Computed values

We ran r2SCAN+rVV10 on an unsupported 6-cation-layer ZrO2 (001) slab cleaved from the antipolar Pbca phase (indexed on a 10.1 × 5.3 × 5.1 Å cell, bare, doped with 1 Sr for Zr and 1 O vacancy per 53 Å² cell, dopants in the second cation layer) (remark: not checked against measurements; includes a lasting rearrangement of the host) and found that its mean effective coordination number of Sr is 7.3, its mean bond length of Sr is 2.506 Å, its mean Bader charge of Sr is 1.60 e, its shortest distance from Sr to O vacancy is 1.69 Å and its mean change in the bond vectors far from the dopants is 0.04 Å.